DFT results

formula; space group; system; theory; remark; result
monoclinic ZrO₂; P2₁/c, monoclinic; pair made of La substituting for Zr and Ge substituting for Zr, in the q = -1 charge state; r²SCAN; such values missed their lab check; "initial-state chemical shift of the oxygen 1s binding energy, referenced to the perfect lattice, for the atom with the higher value of 2 distinct kinds lying 3.2 Å from the centre of the defect -0.24 eV; initial-state O 1s core-level binding energy shift relative to the pristine crystal for an atom 3.3 Å from the defect center -0.45 eV; initial-state O 1s core-level binding-energy shift relative to the perfect crystal (single atom 3.4 Å from the defect center, lower value of the 2 inequivalent sites at that distance) -0.91 eV; initial-state chemical shift of the oxygen 1s binding energy, referenced to the perfect lattice, for the atom with the higher value of 2 distinct kinds lying 3.4 Å from the centre of the defect 0.05 eV; initial-state O 1s core-level binding energy shift relative to the pristine crystal for an atom 3.8 Å from the defect center 0.13 eV; initial-state O 1s core-level binding energy shift relative to the pristine crystal for an atom 4.0 Å from the defect center -0.38 eV"
alpha-Al₂O₃; R3̄c, rhombohedral; pair made of an Al-site vacancy and Hf substituting for Al, in the q = -2 charge state; r²SCAN; such values missed their lab check; "initial-state O 1s core-level binding energy shift relative to the pristine crystal for an atom 4.3 Å from the defect center -1.89 eV; initial-state O 1s core-level binding-energy shift relative to the perfect crystal (single atom 4.5 Å from the defect center, lower value of the 2 inequivalent sites at that distance) -1.89 eV; initial-state chemical shift of the oxygen 1s binding energy, referenced to the perfect lattice, for the atom with the higher value of 2 distinct kinds lying 4.5 Å from the centre of the defect -0.24 eV"
rhombohedral AlLaO₃; -; pair made of a La-site vacancy and Si substituting for Al, in the q = -2 charge state; r²SCAN; such values missed their lab check; "ΔEB(O 1s) relative to the perfect crystal (initial state, mean of 3 atoms 1.7 Å from the defect centre) -0.01 eV; initial-state ΔEB(O 1s) w.r.t. perfect crystal (avg. of 3 atoms at r = 3.1 Å from defect center, lower-valued of 2 site types at this r) -0.57 eV; initial-state O 1s core-level binding energy shift relative to the pristine crystal, averaged over 3 atoms at 3.1 Å from the defect center (higher value of 2 inequivalent site types at that distance) 0.08 eV; ΔEB(O 1s) relative to the perfect crystal (initial state, mean of 3 atoms 3.3 Å from the defect centre) -0.30 eV; ΔEB(O 1s) relative to the perfect crystal (initial state, mean of 3 atoms 4.2 Å from the defect centre) -0.43 eV"
ZrHfO₄; Pc, monoclinic; pair made of Si substituting for Hf and Mg substituting for Hf, defect with net charge -2 in the polar orthorhombic polymorph, (001) planes occupied alternately by hafnium and zirconium; r²SCAN; such values missed their lab check; "initial-state ΔEB(O 1s) w.r.t. perfect crystal (one atom at r = 3.2 Å from defect center, 2nd highest value of 3 site types at this r) -0.70 eV; initial-state O 1s core-level binding-energy shift relative to the perfect crystal (single atom 3.2 Å from the defect center, highest value among 3 inequivalent sites at that distance) -0.45 eV; initial-state O 1s core-level binding energy shift relative to the pristine crystal for an atom 3.8 Å from the defect center -0.67 eV; initial-state O 1s core-level binding energy shift relative to the pristine crystal for an atom 3.9 Å from the defect center -0.92 eV; initial-state O 1s core-level binding energy shift relative to the pristine crystal for an atom 4.0 Å from the defect center -0.64 eV; initial-state O 1s core-level binding energy shift relative to the pristine crystal for an atom 4.4 Å from the defect center -0.54 eV"